Calculated properties

## wurtzite AlN (P63mc), Ge on Al's site next to Ge on Al's site, charge -1, spin 1/2, about Cs symmetry, nucleus: N with 3 Al at 1.87 to 1.91 Å and 1 Ge at 2.01 Å, 2.01 Å from the atom with the most spin, mean of 2 alike
DD-PBE0 on HSE06 geometries results
remark: this charge is never the stable one
isotropic ¹⁴N hyperfine coupling a: 63.5 MHz
axial ¹⁴N hyperfine coupling b (A∥ = a + 2b): 4.67 MHz
quadrupole coupling eQVzz/h of ¹⁴N: 1.37 MHz
net spin on the atom (in its Voronoi cell): 0.113 electrons